DFT results

Crystal; Space group; System; Method; Remark; Formation energy [eV]
Al₂In₂N₃Sb; Pm; neutral In monovacancy (site 2 of 4), supercell size: 32 atoms, reference: pure elements; r2SCAN+SOC; doubtful: it includes the strain energy of another functional's geometry; 1.10
VW₃S₇Se; Pm; neutral S monovacancy (site 2 of 7), supercell size: 24 atoms, reference: pure elements; HSE06+D3(BJ); doubtful: it includes the strain energy of another functional's geometry; 4.06
AlZn₂Pt; P6₃/mmc; neutral Al monovacancy, supercell size: 32 atoms, reference: pure elements; r2SCAN+SOC; doubtful: it includes the strain energy of another functional's geometry; 1.80
α-CuSr₂B₂O₆; -; neutral Cu-on-Sr antisite defect, supercell size: 44 atoms, reference: pure elements; HSE; doubtful: it includes the strain energy of another functional's geometry; 6.51
Pd₆SrSb₄; P6̄m2; neutral Pd monovacancy (11-fold site), supercell size: 33 atoms, reference: pure elements; vdW-DF-cx; doubtful: it includes the strain energy of another functional's geometry; 1.04
CuRu₄Ta₃; Pmmm; neutral Ru monovacancy (next to 6 Ru and 8 Ta), supercell size: 32 atoms, reference: pure elements; r²SCAN; -; 2.05
Ti₄BN₂; Cmcm; neutral B monovacancy, supercell size: 42 atoms, reference: pure elements; GGA-PBEsol; -; 1.91
Al₅Mn₂Sc; I4/mmm; neutral Al-on-Sc antisite defect, supercell size: 32 atoms, reference: pure elements; r²SCAN; -; 2.64
Al₂PtRh; Cmmm; neutral Pt monovacancy, supercell size: 32 atoms, reference: pure elements; PET-MAD-S 1.6 (machine-learned potential); -; 1.46
Hf₆BGe₂; P31m; neutral Hf monovacancy (14-fold site), supercell size: 27 atoms, reference: pure elements; SCAN+rVV10; doubtful: it includes the strain energy of another functional's geometry; 4.12
Tl2Se2O5; P1; neutral O vacancy (site 2 of 5), 27-atom cell, from the pure elements; MACE-MPA-0 (machine-learned potential); -; 2.03
Sn₈Co; P31m; neutral Sn self-interstitial, 27-atom cell, Co-rich growth conditions; DFT-LDA; doubtful: it includes the strain energy of another functional's geometry; -0.14
CdBa₂Sb₂; Cmc2₁; neutral Ba monovacancy (7-fold site), supercell size: 30 atoms, reference: pure elements; PET-OMat-S (machine-learned potential); -; 3.50
SnSi₄Ge₅; Imm2; neutral Sn-on-Ge antisite defect (site 2 of 5), supercell size: 30 atoms, reference: pure elements; GGA-PBEsol; -; 0.29
Hf8C3N3S2; P-3m1; neutral C vacancy (site 1 of 2), 48-atom cell, from the pure elements; r²SCAN; doubtful; 1.72
Ga₅InP₆; Pmm2; neutral P-on-Ga antisite defect (site 3 of 3), supercell size: 24 atoms, reference: pure elements; DFT-LDA; doubtful: it includes the strain energy of another functional's geometry; 2.55